Computed values

When Ga on Ru's site at the intrinsic stacking fault on (111) in cubic Ru (space group Fm-3m, #225) is calculated with r2SCAN (VASP), the gallium Bader net charge at the nearest site to the fault plane is 0.4 e, the closest gallium–ruthenium contact at the position nearest the plane of the fault is 2.681 Å, the distance of the Ga atom from its nominal position when occupying the site nearest the fault plane is 0.07 Å, the Bader charge of Ga far from the fault is 0.4 e, the shortest Ga–Ru bond length far from the fault is 2.719 Å and the Ga off-site displacement (far from the fault plane) is 0.00 Å.
We ran r2SCAN on the C–vacancy complex (C<sub>O</sub>–V<sub>O</sub>) in β-Ga<sub>2</sub>O<sub>3</sub> (charge state +2, at two O sites coordinated by 4 Ga at 1.87–2.08 Å and 3 Ga at 1.84–1.94 Å, respectively) and found that its net Bader charge of one gallium atom located 1.7 Å from the centre of the defect is 1.73 e, its net Bader charge of one oxygen atom located 1.8 Å from the centre of the defect is -1.17 e, its net Bader charge of one gallium atom located 2.4 Å from the centre of the defect is 1.72 e, its net Bader charge of one oxygen atom located 2.5 Å from the centre of the defect is -1.29 e, its net Bader charge of one gallium atom located 2.7 Å from the centre of the defect is 1.87 e and its net Bader charge of one oxygen atom located 2.7 Å from the centre of the defect is -1.30 e.
When Ga on Al's site next to a vacancy of O in α-Al2O3 (space group R-3c) (charge +2, atom: Ga with 5 O at 1.82 to 2.06 Å, part of the defect) is calculated with r2SCAN, the ground-state q<sub>Bader</sub>(Ga) is 1.92 e.
When Ga on Hf's site next to interstitial H in HfZrO4 (space group Pc) (polar orthorhombic phase, Hf and Zr in alternate (001) planes, charge -2, atom: Ga with 6 O at 1.97 to 2.29 Å, part of the defect) is calculated with r2SCAN, the ground-state q<sub>Bader</sub>(Ga) is 1.97 e.
When Ga (single atom) / free-standing pristine 1L GaS (relaxed adsorption geometry) is calculated with r2SCAN+rVV10, the electrons lost by Ga according to Bader charge analysis is 0.56 e, the atomic moment of gallium by Hirshfeld analysis is 0.19 Bohr magnetons, the total spin moment M<sub>tot</sub> is 1 Bohr magnetons and the shortest Ga–S interatomic distance is 2.78 Å.
We ran r2SCAN on r2SCAN+rVV10 geometries on a Ga atom (in CH4GaO; bonded to O and C, and to 2 O of the surface) of the adsorbed product of the step O-GaMe2* + H2O → O-GaMe(OH)* + CH4 (earlier: GaMe3 binds at O-H and loses Me as CH4) on α-cristobalite SiO<sub>2</sub>(101) surface with 4.9 single silanol groups per nm² (coverage 0.61 × 10¹⁴ cm⁻²) (remark: the product may have lower forms) and found that its ground-state partial charge on Ga from Bader analysis is 1.69 e, its Bader charge of Ga with the core hole (hole charge included) is 2.06 e and its adsorbate's uptake of Bader electrons in response to core ionisation (overstates the charge transfer) is 0.25.
When Si on As's site next to a vacancy of As in zinc-blende GaAs (space group F-43m) (charge +2, atom: Ga with 1 Si at 2.33 Å and 2 As at 2.41 Å, 2.3 Å from the defect) is calculated with r2SCAN, the ground-state q<sub>Bader</sub>(Ga) is 0.38 e and the defect-induced change in the Bader charge on gallium is -0.29 e.
We ran r2SCAN on the O–O complex (O<sub>i</sub>–O<sub>i</sub>) in monoclinic InGaZnO<sub>4</sub> (space group P2/m, #10) (Ga and Zn ordered in rows, charge -2, on the O site with 2 Ga at 1.89 to 1.90 Å and 2 Zn at 1.99 to 2.34 Å, atom: Ga with 6 O at 1.85 to 2.25 Å, 1.9 Å from the defect) and found that its ground-state q<sub>Bader</sub>(Ga) is 1.96 e and its defect-induced change in the Bader charge on gallium is 0.03 e.
When a surface Ga atom (bonded to 3 N, and to O of the adsorbate; level with the adsorbate-free surface's top heavy atom; Ga-N 1.85 to 1.96 Å, Ga-adsorbate O 1.90 Å) beside reacted acetylacetone (enol) (split into C5H7O2 (on Ga) and H (on N)) on bare GaN (10-10) substrate (coverage 1.01 × 10¹⁴ cm⁻²) is calculated with r2SCAN on r2SCAN+rVV10 geometries (remark: other products may be lower), the ground-state partial charge on Ga from Bader analysis is 1.70 e and the Bader charge of Ga with the core hole (hole charge included) is 2.04 e.
We ran PBEsol on cleavage through a sheet of Ga on Co sites in the (0001) plane of Co (space group P63/mmc) (4.78 Ga per nm² or 1 per 4 primitive cells of the plane, neutral cell, cut between atomic planes 1.98 Å apart, with Ga on the relaxed surface after cleaving) and found that its QTAIM atomic charge q(Ga) is 0.17 e, its d<sub>min</sub>(Ga-Co) is 2.483 Å, its Ga height above the topmost host atom is 0.36 Å and its Ga magnetic moment is 0.04 Bohr magnetons.
We ran r2SCAN on r2SCAN+rVV10 geometries on a Ga atom (bonded to 3 C, and to N of the surface) of intact adsorbed GaMe3 on (0001) surface of β-Si<sub>3</sub>N<sub>4</sub> with NH<sub>2</sub> and NH coverages of 6.0 and 6.0 nm⁻² (coverage 0.67 × 10¹⁴ cm⁻²) and found that its ground-state partial charge on Ga from Bader analysis is 1.32 e, its Bader charge of Ga with the core hole (hole charge included) is 1.59 e and its adsorbate's uptake of Bader electrons in response to core ionisation (overstates the charge transfer) is 0.15.
We ran rev-vdW-DF2 on lone gallium atom on a free-standing one-layer 1H-TaS<sub>2</sub> membrane with one vacant S column (two S atoms missing) (relaxed adsorption geometry) and found that its electrons lost by Ga according to Bader charge analysis is 0.42 e, its atomic moment of gallium by Hirshfeld analysis is 0.00 Bohr magnetons, its total spin moment M<sub>tot</sub> is 0 Bohr magnetons and its shortest Ga–Ta interatomic distance is 2.79 Å.
When a Ga atom (bonded to 3 Cl, and to Si of the surface) of intact adsorbed GaCl3 on clean Si(100)-p(2×2) with buckled dimers (coverage 0.85 × 10¹⁴ cm⁻²) is calculated with r2SCAN on r2SCAN+rVV10 geometries (remark: partly dissociated, with a bond stretched by over 18%; at best metastable, as a reacted form is lower), the ground-state partial charge on Ga from Bader analysis is 0.98 e.
We ran r2SCAN on interstitial Ga in a-SiCN:H with 39 at.% H (net charge +1, mean of per-cell minimum-energy sites) (remark: the glass is a bond-switching model) and found that its electrons lost by Ga according to Bader charge analysis is 0.91 e and its total spin moment M<sub>tot</sub> is 0 Bohr magnetons.
We ran r2SCAN on Ga on Si's site in NiSi (space group Pnma) and found that its QTAIM atomic charge q(Ga) is 0.44 e, its Ga magnetic moment is 0.0 Bohr magnetons, its trace of the relaxation volume tensor is 2.2 Å3, its d<sub>min</sub>(Ga-Ni) is 2.35 Å and its d<sub>min</sub>(Ga-Si) is 2.68 Å.
When the vacancy–H complex (V<sub>In</sub>–H<sub>i</sub>) in CuAu-type InGaAs<sub>2</sub> (In and Ga in alternate (001) planes (the real alloy is mostly random), charge -2, atom: Ga with 4 As at 2.44 to 2.52 Å, 4.1 Å from the defect) is calculated with r2SCAN, the ground-state q<sub>Bader</sub>(Ga) is 0.64 e and the defect-induced change in the Bader charge on gallium is -0.04 e.
We ran r2SCAN on Ga_i in a-SiBCN:H (8% H) (charge q = +1, average of all cells) (remark: the glass is a bond-switching model) and found that its Bader charge of Ga at the transition state of migration is 0.79 e, its total magnetization at the diffusion saddle point is 0 Bohr magnetons, its nearest-neighbor distance of Ga at the transition state of migration is 2.27 Å and its strain energy of the glass at the transition state of migration is 1.79 eV.
When single Ga adatom on suspended graphene with a 555-777 divacancy (3 pentagons, 3 heptagons) (relaxed adsorption geometry) is calculated with r2SCAN+rVV10, the electrons lost by Ga according to Bader charge analysis is 0.58 e, the atomic moment of gallium by Hirshfeld analysis is 0.00 Bohr magnetons, the total spin moment M<sub>tot</sub> is 0 Bohr magnetons and the shortest Ga–C interatomic distance is 2.37 Å.
When Ga interstitial in a-Ti<sub>42</sub>C<sub>17</sub>N<sub>41</sub> (starting positions at the largest voids, after relaxation, mean over sites) is calculated with r2SCAN (remark: a learned potential made the glass), the Bader charge of Ga at rest is 0.79 e, the V<sub>Bader</sub>(Ga) at the energy minimum is 14.0 Å3, the magnetic moment on Ga at its relaxed site is 0.0 Bohr magnetons and the shortest Ga–X distance (X = any atom), relaxed geometry is 2.01 Å.
When a Ga atom (bonded to 3 C, and to O of the surface) of intact adsorbed GaMe3 on amorphous HfO<sub>2</sub> bearing 6.7 OH groups per square nanometer (coverage 0.84 × 10¹⁴ cm⁻²) is calculated with r2SCAN on r2SCAN+rVV10 geometries (remark: one small patch, and a learned potential made the glass), the ground-state partial charge on Ga from Bader analysis is 1.36 e, the Bader charge of Ga with the core hole (hole charge included) is 1.65 e and the adsorbate's uptake of Bader electrons in response to core ionisation (overstates the charge transfer) is 0.14.
When Ga on Al's site at the intrinsic stacking fault on (111) in cubic AlAs (space group F-43m, #216) (in the q = 0 charge state) is calculated with r2SCAN, the gallium Bader net charge at the nearest site to the fault plane is 0.80 e, the distance between gallium and its closest atom, for Ga on the site nearest the fault plane is 2.464 Å, the Bader charge of Ga far from the fault is 0.79 e, the distance between Ga and its closest neighboring atom, far from the fault is 2.461 Å and the relaxation volume Ω<sub>rel</sub> in the bulk-like region distant from the fault is -0.2 Å3.
When a native Ga interstitial (Ga<sub>i</sub>) in GaP (in the q = +1 charge state) is calculated with r2SCAN, the net Bader charge of one gallium atom located 0.0 Å from the centre of the defect is 0.40 e, the average Bader charge of 4 Ga atoms 2.6 Å from the defect center is 0.76 e, the average Bader charge of 6 P atoms 2.8 Å from the defect center is -0.81 e and the average Bader charge of 5 Ga atoms 4.5 Å from the defect center is 0.80 e.
When a Ga atom (bonded to 3 C) of gaseous triethylgallium (GaEt3) (free gas-phase molecule) is calculated with r2SCAN on r2SCAN+rVV10 geometries, the ground-state partial charge on Ga from Bader analysis is 1.21 e and the Bader charge of Ga with the core hole (hole charge included) is 1.46 e.
When Ga interstitial in a-In<sub>2</sub>O<sub>3</sub> (charge q = +3, average of all cells) is calculated with r2SCAN (remark: a learned potential made the glass), the Bader charge of Ga at the start of migration is 1.92 e, the net spin moment at the initial site of the migration path is 0 Bohr magnetons, the shortest interatomic distance to Ga in the initial state of migration is 1.86 Å and the glass strain energy at the initial minimum of the migration path is 4.97 eV.